First-principles data

Crystal  System  Method  Remark  net growth per cycle (GPC) of Rh at 100 °C [atoms/nm²]  net growth per cycle (GPC) of Rh at 200 °C [atoms/nm²]  net growth per cycle (GPC) of Rh at 300 °C [atoms/nm²]  net growth per cycle (GPC) of Rh at 400 °C [atoms/nm²]
AB-type thermal ALD of Rh on Rh(111) (A = Rh(EtCp)(COD), B = CH3CH2OH)  doses: 10 Pa for 2 s then 100 Pa for 10 s, with 5 s purges, cod: 1,5-cyclooctadiene  a mean-field microkinetic model on optB88-vdW//rev-vdW-DF2 (worse than guessing on published processes)  this model missed its lab check; the model has no sink for the precursor's carbon, so any that stays limits growth; no growth of Rh, with solid C favoured; that may be false, as this functional puts deposition too far uphill  0.00  0.00  0.00  0.00